First-principles data

According to DFT-HSE06, triclinic AgPdF6 in P-1 has a largest absolute integrated magnetization in any Ag atomic sphere of 0.64 Bohr magnetons. According to DFT-HSE06, SrCr3(BO3)4 in R32 has a largest absolute integrated magnetization in any Cr atomic sphere of 2.49 Bohr magnetons. At the DFT-HSE06 level, rhombohedral CuPS3 in R-3 shows a largest absolute integrated magnetization in any Cu atomic sphere of 0.50 Bohr magnetons and a largest absolute integrated magnetization in any S atomic sphere of 0.19 Bohr magnetons. At the DFT-HSE06 level, triclinic Rb2Fe2Br7 in P1 shows a largest absolute integrated magnetization in any Fe atomic sphere of 3.92 Bohr magnetons and a largest absolute integrated magnetization in any Br atomic sphere of 0.15 Bohr magnetons. According to DFT-HSE06, trigonal CaScRuO6 in P-31c has a largest absolute integrated magnetization in any Ru atomic sphere of 0.71 Bohr magnetons and a largest absolute integrated magnetization in any O atomic sphere of 0.17 Bohr magnetons. At the DFT-HSE06 level, rhombohedral Sr3SbO6 in R-3 shows a largest absolute integrated magnetization in any O atomic sphere of 0.26 Bohr magnetons. According to DFT-HSE06, trigonal LiTl2MnCl6 in P-3m1 has a largest absolute integrated magnetization in any Mn atomic sphere of 3.92 Bohr magnetons. At the DFT-HSE06 level, Sr2NiOsO6 in R-3 shows a largest absolute integrated magnetization in any Ni atomic sphere of 1.77 Bohr magnetons, a largest absolute integrated magnetization in any Os atomic sphere of 1.09 Bohr magnetons and a largest absolute integrated magnetization in any O atomic sphere of 0.14 Bohr magnetons. According to DFT-HSE06, trigonal SrBiTeO6 in P-31c has a largest absolute integrated magnetization in any Bi atomic sphere of 0.14 Bohr magnetons and a largest absolute integrated magnetization in any O atomic sphere of 0.12 Bohr magnetons. According to DFT-HSE06, triclinic Li3Co2Fe2O8 in P-1 has a largest absolute integrated magnetization in any Fe atomic sphere of 4.03 Bohr magnetons, a largest absolute integrated magnetization in any Co atomic sphere of 1.04 Bohr magnetons and a largest absolute integrated magnetization in any O atomic sphere of 0.21 Bohr magnetons. At the DFT-HSE06 level, trigonal Rb3Cu2PdCl9 in P-3m1 shows a largest absolute integrated magnetization in any Pd atomic sphere of 1.05 Bohr magnetons and a largest absolute integrated magnetization in any Cu atomic sphere of 0.54 Bohr magnetons. According to DFT-HSE06, orthorhombic SrLaRh2O6 in Pmn21 has a largest absolute integrated magnetization in any Rh atomic sphere of 0.54 Bohr magnetons. According to DFT-HSE06, cubic Ra2PtScO6 in Fm-3m has a largest absolute integrated magnetization in any Pt atomic sphere of 0.39 Bohr magnetons. At the DFT-HSE06 level, tetragonal Rb2(O2)2Cl in P42/mnm shows a largest absolute integrated magnetization in any O atomic sphere of 0.52 Bohr magnetons. At the DFT-HSE06 level, monoclinic Tl3Co2Cl8 in C2/m shows a largest absolute integrated magnetization in any Co atomic sphere of 2.98 Bohr magnetons and a largest absolute integrated magnetization in any Cl atomic sphere of 0.19 Bohr magnetons. At the DFT-HSE06 level, Cs3Pb2CuCl9 in P-3m1 shows a largest absolute integrated magnetization in any Cu atomic sphere of 0.66 Bohr magnetons.